According to optB88-vdW, trigonal magnesium zinc oxide Mg2ZnO3 in P-3m1 ((11-20)-plane biaxial strain: -1%) has a hole effective mass mh* harmonically averaged over directions of 1.129 m_0, a ΔE vs. the undeformed cell of 2.012 meV atom⁻¹ and a direction-averaged in-plane stress σip (positive for tension) of -3.323 GPa.
At the vdW-DF level, cubic MnAu intermetallic in Pm-3m shows a net magnetic moment μ of 0.00 Bohr magnetons per atom.
At the LDA level, tetragonal barium hafnium zirconium oxide Ba2HfZrO6 in P4/mmm shows an average volume per atom of 14.1 Å³ per atom.
According to MACE-MPA-0 (machine-learned potential), HfSi3O8 in R3m has an average volume per atom of 20.0 Å³ per atom.